Calculated properties

| Formula | System | Theory | Remark | Result |
|---|---|---|---|---|
| interstitial H near the SiO2/Si(111) interface | 3.4 Å inside a-SiO2 from interface 1, coordinated by 1 O (q = +1) or 1 Si (q = -1) | HSE06 | one site in one model; a metastable level; includes a wider rearrangement of the stack; its rebonding leaves an atom further out short of a bond; the H stays a proton, with its electrons on the stack's own atoms; this method missed its lab check | 0/-1 CTL with respect to the VBM of Si 0.61 eV; CTL (0/-1) depth below the Si CBM 0.52 eV; defect level (0/-1) above E_V of a-SiO2 4.15 eV; E_c − E(0/-1), amorphous SiO2 3.32 eV |
| interstitial O near the HfSiO4/Si(001) interface | HfSiO4 on the lower Si(001) face, interface 2, 0.5 Å into the Si, bonded to 3 Si for q = +2, to 2 Si for q = -2 | TASK | one site in one model; one charge is only metastable; its rebonding leaves an atom further out short of a bond; the same calculation in HSE06 missed its lab check | 0/-1 CTL with respect to the VBM of Si 3.84 eV; 0/-2 CTL with respect to the VBM of Si 2.32 eV |